Calculated properties

According to hybrid DFT (HSE06), zinc at the tin position in cassiterite (SnO₂) (charge 0, spin 1, about C2v symmetry, nucleus: Sn with 6 O at 1.99 to 2.16 Å, 2.16 Å from the atom with the most spin, mean of 2 alike) (remark: a lower, rearranged state exists; the isotropic part lacks core polarization) has a ¹¹⁹Sn isotropic hyperfine parameter of 62.1 MHz and an A_dip(¹¹⁹Sn) (A∥ = A_iso + 2A_dip) of 3.18 MHz.
At the harmonic transition-state theory on rev-vdW-DF2 level, the reaction AlI3* → AlI2* + I* on Al-terminated γ-TiAl(110) precovered with 8.8 CH3 per nm² (1.37 nm² cell) (remark: this method missed its lab check on clean surfaces' barriers; the surface itself rearranges; an adsorbed state may be short-lived; it may split as it lands; the layer has a lower arrangement that the search missed; the barrier may be too high, as the path starts above the reactants' lowest state; the saddle has no imaginary mode on a rigid slab; the search may have missed a lower arrangement of the layer; may include a further rebuilding of the surface; the layer is metastable; may be too fast, as any rise to the separated fragments isn't counted) shows a log10(kf/s⁻¹) at 200 °C of 5.7, a log10(kf/s⁻¹) at 300 °C of 6.7 and a log10(kf/s⁻¹) at 400 °C of 7.5.
At the DD-r²SCAN level, cobalt at the lanthanum position in hexagonal La₂O₃ (#164) (overall spin moment 5 μB when the defect charge is +1, 4 μB when it is 0) shows a generalised configuration coordinate offset ΔQ between the +1 and 0 charge states of 2.51 amu^½ Å and a peak atomic displacement for the +1/0 charge-state pair of 0.14 angstrom.
According to r²SCAN+rVV10 with HSE06 band edges, rhenium at the aluminum position in Al₄Sb₃As (#215) (alloy with ordered site occupancies) (remark: spin-orbit coupling matters here, and is left out; less sure for a partly filled d or f shell; a charge may not be stable) has a (+/2+) charge transition level above the VBM of 0.12 eV, a (+/2+) charge transition level below the CBM of 1.30 eV, a (-/0) charge transition level above the VBM of 1.34 eV and a (-/0) charge transition level below the CBM of 0.08 eV.
According to DFT (r2SCAN), an O atom (bonded to 3 Ga; 2.90 Å from the defect) at an O vacancy (charge 0; the missing O was bonded to 3 Ga; nearest metals Ga at 1.5 Å, Ga at 1.7 Å, Ga at 2.5 Å, Ga at 3.3 Å and Ga at 3.5 Å) in non-crystalline In–Ga–Zn oxide with [In]:[Ga]:[Zn] = 1:4:1 (remark: not checked against measurements; a learned potential made the glass; with the core hole its sign may differ) has an O 1s XPS binding energy shift (initial-state approximation) referenced to the mean of all O sites in the defect-free film of 0.14 eV and an initial-state O 1s core-level binding energy shift relative to the same atom in the defect-free structure of 0.06 eV.
At the PBEsol on HSE06 geometries level, C on Si's site next to Te on Si's site in diamond cubic Si (Fd-3m) (charge +1, spin 1/2, about C3v symmetry, nucleus: Si with 4 Si at 2.34 to 2.41 Å, 3.76 Å from the atom with the most spin, mean of 6 alike) (remark: sensitive to the k-mesh) shows an atomic spin population (Voronoi partitioning) of 0.009 electrons.
At the DFT (r2SCAN) level, Bi-doped Σ13 (510)[001] symmetric tilt grain boundary in bcc Mo (areal solute density 1/0.76 nm⁻²) (remark: not checked against measurements) shows a ΔE_seg,FS from substitutional bulk Mo, solute in as-cleaved position, negative if bound of -4.55 eV.
At the rev-vdW-DF2 with spin-orbit coupling level, monolayer MgCl₂ on monolayer ZrS₂ (parallel, AbC BcA stacking) (sites labeled bottom to top, uppercase for anions and lowercase for cations, strained to the same lattice parameter) (remark: not checked against measurements) shows a theoretical bandgap energy of 1.03 eV.
According to HSE06-D3(BJ)//r²SCAN+rVV10, the reaction SiH3* + H* → SiH4(g) (recombinative desorption) at two neighbouring top atoms (Ga-SiH3 and Ga-H) on GaN(0001) with H background coverage around the reaction site (three out of four top-layer atoms carry H, 1.05 nm² simulation cell) (remark: r2SCAN+rVV10 missed its lab check on barriers; a higher saddle may lie on the way; the saddle covers only a later part of the step; the surface rearranged as it relaxed) has a forward activation energy of 2.51 eV and an energetic span δE, max(Ej − Ei) with state j after state i, desorption included of 2.85 eV.
According to ωB97M-V//r²SCAN+rVV10, the ligand transfer F* + SiCl2(CH3)2 → Cl* + SiFCl(CH3)2, which hands Cl to a top Li atom (originally bonded to 5 F) on (100)-oriented LiF surface (1.18 nm² surface cell) (remark: r2SCAN+rVV10 missed its lab check on barriers; a lower path may exist) has an activation energy from the adsorbed state of 0.91 eV, an ETS relative to the separated reactants of 0.52 eV and a reverse barrier from an intermediate of 0.29 eV.
According to ωB97M-V//ωB97X-D3(BJ), the gas-phase dissociative ionization e⁻ + Nb(O)H(OiPr)2 → NbH(OiPr)2⁺ + O + 2 e⁻ (remark: not checked against measurements) has a 0 K thermochemical threshold energy of 13.87 eV.
At the HSE06 on r²SCAN geometries level, a Zn atom (bonded to 4 O; 3.29 Å from the defect) (the higher in coupling of 2 such) at an O vacancy with one H 2.0 Å away (charge -1; as H on metal; the missing O was bonded to 1 In and 3 Zn; the metals nearest to the vacant site are In at 1.6 Å, Zn at 1.9 Å, Zn at 2.1 Å, Zn at 2.6 Å and Zn at 3.3 Å) in indium zinc oxide (amorphous, 1 In per 1 Zn) (remark: such values missed their lab check; a learned potential made the glass; it may ionize in a larger cell; metals trap two of the electrons, and in HSE06 such forms are almost never as stable as charge +1) shows a nuclear quadrupole coupling constant C_Q of ⁶⁷Zn of 34.5 MHz.
According to hybrid DFT (HSE06), Sn on Ga's site with added H near the interface of amorphous Al2O3 on β-Ga2O3(-201) (0.5 Å into the β-Ga2O3 from interface 1) (remark: one site in one model; includes a wider rearrangement of the stack; this method missed its lab check) has a thermodynamic transition level ε(+2/0) relative to the β-Ga₂O₃ VBM of 3.31 eV.
At the hybrid DFT (HSE06) level, interstitial Ga near the a-SiO₂/a-InGaZnO₄ interface (model 2) (d = 0.9 Å into a-InGaZnO₄ (interface 2), coordination 5 O for charge +3 and 3 O + 1 Si for charge +1) (remark: one site in one model) shows a spin-only total magnetic moment of the supercell, charge state +3 of 0.00 μ_B, a minimum bond length at the Ga atom (Ga–O bond), charge state +3 of 1.876 angstrom and an IAO charge of the Ga atom, charge state +3 of 1.10 e.
At the HSE06 on r²SCAN geometries level, a Ga atom (bonded to 4 O and 1 H; to 4 O without the defect; 1.65 Å from the defect) at interstitial H (charge -1; as H on metal; nearest metals Ga at 1.6 Å, Ga at 1.6 Å, Ga at 2.9 Å, Ga at 3.0 Å and Ga at 3.3 Å) in amorphous Ga-Zn oxide (Ga:Zn = 5:1) (remark: such values missed their lab check; a learned potential made the glass; usually not the lowest form at this charge) shows a ⁷¹Ga quadrupole coupling C_Q (eQV_zz/h) of 19.5 MHz.
According to transition-state theory on r²SCAN+rVV10, the reaction O-H* + SiMe2(OMe)2 → O-SiMe2(OMe)* + MeOH (first ligand exchange) on (101) face of α-cristobalite (SiO₂) bearing 4.9 single silanols (≡Si–OH) per square nanometre (1.63 nm² supercell) (remark: this method missed its lab check on barriers; a higher saddle may lie on the way) has a decadic logarithm of the unimolecular rate constant (s⁻¹) for reaction of the adsorbed complex at 100 °C of -2.0, a decadic logarithm of the unimolecular rate constant (s⁻¹) for reaction of the adsorbed complex at 200 °C of 1.0, a decadic logarithm of the unimolecular rate constant (s⁻¹) for reaction of the adsorbed complex at 300 °C of 2.9 and a decadic logarithm of the unimolecular rate constant (s⁻¹) for reaction of the adsorbed complex at 400 °C of 4.3.
At the binary-encounter-Bethe (BEB) theory on G0W0 levels//ωB97X-D3(BJ) level, gaseous AlMe2Et (name: ethyldimethylaluminium) (remark: not checked against measurements) shows an electron collisional ionisation rate coefficient in a Maxwellian plasma with kT_e = 2 eV of 4e-16 m³/s, an electron collisional ionisation rate coefficient in a Maxwellian plasma with kT_e = 3 eV of 3.4e-15 m³/s, an electron collisional ionisation rate coefficient in a Maxwellian plasma with kT_e = 5 eV of 2.3e-14 m³/s and an electron collisional ionisation rate coefficient in a Maxwellian plasma with kT_e = 10 eV of 1.2e-13 m³/s.
According to RPBE on rescaled r²SCAN geometries, (111) cleavage with Pt replacing Rh atoms at the fracture plane in Rh (#225) (4.0 Pt atoms/nm² (1 per 4 primitive surface cells), charge-neutral supercell, cleaved between atomic layers 2.19 Å apart) (remark: the same calculation in r2SCAN missed its lab check; may be of another magnetic state) has a change in relaxed work of separation per Pt atom (bulk-to-surface segregation energy, negative if embrittling) of -0.35 eV and a relative change in relaxed work of separation with respect to the pure crystal of -5.9 %.
According to r²SCAN+rVV10, the etch step (*N)2(*NH)SiCl + HF(g) → (*N)(*NH)SiClF + *NH (HF breaking the Si-N back bond (to *N)) on (0001)-oriented β-Si₃N₄ covered by NH₂ and NH species at respective areal densities of 6.0 and 6.0 per nm² (1.50 nm² surface cell) (remark: this method missed its lab check on barriers; a higher saddle may lie on the way; the saddle covers only a later part of the step; the saddle covers only part of the step) has a reverse activation barrier of 0.75 eV.
According to r²SCAN+rVV10, the reaction CH3(g) + H* → CH4(g) (abstraction by a radical) at a surface N adatom on InN(0001)-(2×2):H with N adatoms (1.30 nm² surface cell) has a Bader net atomic charge on the reacting N atom, transition state of -1.20 e, a Bader net atomic charge on the reacting H atom, transition state of 0.27 e and a Bader net atomic charge on the reacting C atom, transition state of -0.12 e.
At the RPBE on r²SCAN geometries level, dissolved Fe in Ta (Im-3m) (remark: the same calculation in r2SCAN missed its lab check) shows an equilibrium activation energy for diffusion by the interstitial mechanism, relative to its most stable site of 2.70 eV.
According to DFT (r2SCAN), C-doped Σ13 (510)[001] symmetric tilt grain boundary in bcc W (areal solute density 1/0.77 nm⁻²) (remark: only its sign was checked against measurements; the fracture surfaces are metastable) has a solute-induced change in the work of separation per solute atom in the Rice-Wang model, lowest-energy site on either fracture surface (negative = embrittling) of -0.70 eV and a segregation-induced change in ideal work of fracture per unit area, solute at its most stable site on either fracture surface of -0.15 J/m².
At the optB88-vdW on rev-vdW-DF2 geometries level, an ordered monolayer of the phosphonic acid C8H19O3P (R-PO(OH)2 → RPO3H* + H*, R = octyl, H* on a surface anion) on bare monoclinic ZrO2(001) (remark: not checked against measurements; the surface may rebuild to a lower form; a small difference, which magnifies errors; at one density or more, protons moved, so the layer isn't quite the equation's product; at one density or more, includes a rearrangement of the surface) shows a ΔE_rxn per additional molecule for a coverage change from 2.48 to 3.73 nm⁻² (exothermic if negative) of -3.8 eV.
At the optB88-vdW//rev-vdW-DF2 level, CH₃CH₂CH₂C* → CH₃CH₂CHC* + H* on Co/Si-terminated CoSi₂(110) (remark: not checked against measurements) shows a reaction energy with each species adsorbed separately of 0.27 eV.